Q: What does PBE give for tetragonal Ga<sub>3</sub>V (No. 139)?
A: The bulk modulus B<sub>0</sub> is 115 GPa.

Q: What does r²SCAN+U give for orthorhombic Fe<sub>2</sub>SrKO<sub>3</sub>F<sub>3</sub> (No. 51)?
A: The maximum on-site magnetic moment is 3.80 μB, the saturation magnetic polarisation J<sub>s</sub> is 0.00 T and the min(E<sub>non</sub>-FM) − E<sub>FM</sub> is -286 meV per magnetic atom.

Q: What does r²SCAN+rVV10 give for triclinic MnCuO<sub>3</sub> (No. 2)?
A: The volume per atom is 9.5 A^3/atom.

Task: estimate the r²SCAN+U result for triclinic V<sub>2</sub>Li<sub>3</sub>O<sub>5</sub> (No. 2).
Answer: formation energy per atom -2.46 eV per atom

Task: estimate the HSE06 result for orthorhombic ordered Mg<sub>0.75</sub>Cd<sub>0.25</sub>S (No. 31).
Answer: volume per atom 23.4 A^3/atom

Task: estimate the r2SCAN result for cubic In<sub>4</sub>Ni<sub>3</sub>Sc<sub>3</sub> (No. 229).
Answer: ρ 6.70 g/cm3, cohesive energy 3.91 eV per atom and total DOS at the Fermi energy 0.60 per eV per atom

Task: estimate the r2SCAN result for rhombohedral TiAlLaBaO<sub>6</sub> (No. 160).
Answer: volume per atom 11.8 A^3/atom

Task: estimate the r²SCAN+U result for Mg4Fe3O8 (Immm).
Answer: magnetic moment per atom 0.40 μB per atom

Task: estimate the r2SCAN result for rhombohedral IrW<sub>2</sub>B<sub>6</sub> (No. 166).
Answer: magnetic moment per atom 0.00 μB per atom

Q: What does r2SCAN give for cubic AlEu<sub>2</sub>SiO<sub>6</sub> (No. 225)?
A: The formation energy per atom is -3.27 eV per atom.

Task: estimate the PBE result for orthorhombic Li<sub>2</sub>SnF<sub>6</sub> (lithium hexafluorostannate) (No. 71).
Answer: ρ 2.71 g/cm3, ΔE vs. competing phases -116 meV/atom and cohesive energy 4.22 eV per atom

Task: estimate the r2SCAN result for monoclinic FeCoSr<sub>4</sub>N<sub>4</sub> (No. 8).
Answer: calculated bandgap energy 0.84 eV